Calculated properties

crystal	symmetry	case	theory	remark	substitution energy [eV]
Ta₂W₃S₈Se₂	P1	Sb substituting for Ta (SbTa) (site 2 of 2), 1 in every 4 substituted	N12	doubtful: it includes the strain energy of another functional's geometry	4.91
Rh4CuAl3	Pmmm	Co substituting for Rh (next to 8 Al and 6 Rh), 1 in 16	GGA-PBEsol	-	1.14
Nb-Rh-Au compound Nb₆RhAu	Pm3̄	Cd substituting for Au (CdAu), 1 in every 4 substituted	PET-OMat-S (machine-learned potential)	-	1.31
iron silicide FeSi₂	P4/mmm	Re substituting for Fe (ReFe), 1 in every 8 substituted	HSE	-	-0.53